Computed values

HSE06 ΔSCF on r2SCAN+rVV10 geometries predicts that a surface Al atom (bonded to 3 O, and to N of the adsorbate; 0.4 Å above the adsorbate-free surface's top heavy atom) beside intact adsorbed trisilylamine on clean α-Al2O3(0001) slab (θ = 0.73 nm⁻²) (remark: its lab check passed, but had no case like this; its calibration, in a metal, may not carry over; at best metastable, as a reacted form is lower) has a core-level Al 2p3/2 binding energy (from the vacuum level of the adsorbate-free surface, calibrated to one measured line) of 78.60 eV.